Calculations on a surface O atom (bonded to 2 H and In; donating an H bond to O; 0.5 Å above the adsorbate-free surface's top heavy atom) beside reacted acetylacetone (enol) (split into C5H7O2 (on In) and H (on O)) on bixbyite-phase In₂O₃(111) after hydroxylation, with 3.4 OH/nm² in bridging positions (adsorbed at an areal density of 0.56/nm²) with r2SCAN+rVV10 (remark: other products may be lower) yield a shortest bond length O-H of 0.96 Å, a longest bond length O-H of 0.99 Å, a bond length O-In of 2.26 Å and a hydrogen-bond length from H to its acceptor (donated to O) of 1.67 Å. With r2SCAN+rVV10, we obtain for a surface O atom (bonded to 2 H and Ta; donating an H bond to Cl; 2.0 Å below the adsorbate-free surface's top heavy atom) beside the adsorbed product of the step O-H* + TaCl5 → O-TaCl4* + HCl on amorphous Ta₂O₅ surface with OH at an areal density of 4.7 nm⁻² (adsorbed at an areal density of 0.79/nm²) (remark: one small patch, and a learned potential made the glass; the surface is metastable, as it has a lower form; the product may have lower forms) a shortest bond length O-H of 0.97 Å, a longest bond length O-H of 0.98 Å, a bond length O-Ta of 2.27 Å and a hydrogen-bond length from H to its acceptor (donated to Cl) of 2.20 Å.